an O vacancy near the interface of amorphous SiO2 on amorphous InGaZnO4 (model 2), 3.2 Å into the amorphous InGaZnO4 from interface 1
functional: HSE
remark: one site in one model; a metastable level; the glass itself may hold the carrier; this method missed its lab check
transition level above valence band of amorphous InGaZnO4 (+1/0): 1.99 eV